compound & system & method & remark & result \\
\hline
freestanding (010)-oriented HfO$_{2}$ thin film 2 cation layers thick, cut from the ferroelectric orthorhombic Pca2_1 phase & polarization along c, fluorine substituted for oxygen 2:1 on both surfaces, 2 O replaced per surface per 26 Å² cell & r²SCAN+rVV10 & not checked against measurements; it may have no barrier to the lower form; only metastable & polar displacement at the film center normalized to the bulk value (along the bulk polar direction) 100 %; modulus of the in-plane polar displacement u$_{IP}$ (cations relative to anions, slab centre) 0.287 Å; absolute out-of-plane polar displacement of the cations with respect to the anions at mid-film 0.000 Å \\
freestanding (011)-oriented Hf$_{0.5}$Zr$_{0.5}$O$_{2}$ thin film 8 cation layers thick, cut from the ferroelectric orthorhombic Pca2_1 phase & polar axis: c, ordering: alternate Hf/Zr planes, surface substitution: O → NH, count on each face: 1 per 37 Å² cell & r²SCAN+rVV10 & not checked against measurements; it may have no barrier to the lower form; only metastable & polar displacement at the film center normalized to the bulk value (along the bulk polar direction) 51 %; modulus of the in-plane polar displacement u$_{IP}$ (cations relative to anions, slab centre) 0.149 Å; u$_{cation}$ − u$_{anion}$ at the slab center, projected on the normal pointing to the positive face 0.061 Å \\